Computed values

- 4H-SiC (#186), vacancy–N defect pair (V<sub>Si</sub>–N<sub>C</sub>), 4H polytype, charge -2, spin 1/2, on the hexagonal site of C and the quasi-cubic site of Si, about C1 symmetry: r²SCAN on HSE06 geometries net spin on all the C atoms 0.95 electrons, net spin on all the N atoms 0.01 electrons, net spin on all the Si atoms 0.04 electrons